Simulation summary

* LaPd4As3 (P4/mmm): r²SCAN volume 18.6 Å³/atom
* Na3Bi(BO3)(PO4) (P21/m): r²SCAN volume 13.3 Å³/atom
* AuUI6 (C2/m): r2SCAN+rVV10 volume 39.3 Å³/atom
* lanthanum palladium tin germanide La₃PdSn₃Ge₂ (P6̄2m, hexagonal): r²SCAN volume 25.6 Å³/atom
* Ag-Au-Ga compound Ag₂Au₅Ga (Pbam, orthorhombic): r²SCAN volume 17.3 Å³/atom
* C₈H₂CdCl₂O₄ (P2₁/c, monoclinic): r2SCAN+rVV10 volume 12.6 Å³/atom
* Sc-Ni-Cu-Sn compound ScNiCuSn (F4̄3m, cubic): r²SCAN volume 15.5 Å³/atom
* Ba-In-Sn compound Ba₂In₂Sn₃ (C2/m, monoclinic): r²SCAN volume 32.5 Å³/atom